Calculated properties

Crystal; System; Functional; Remark; Projectile kinetic energy at 23.3 fs [eV]; Projectile kinetic energy at 29.8 fs [eV]; Projectile kinetic energy at 41.6 fs [eV]; Projectile kinetic energy at 53.7 fs [eV]; Projectile kinetic energy at 66.5 fs [eV]; Projectile kinetic energy at 80 fs [eV]
bare Cu(111) surface; one impact of a neutral 25 eV F atom, incidence: normal, impact parameters: 0.71 Å and 1.90 Å (two first-layer Cu atoms), slab temperature: 0 K, depth origin: topmost host atom, positive downward; r²SCAN molecular dynamics; one trajectory, not a mean; 9.13; 10.47; 11.06; 10.11; 8.94; 8.28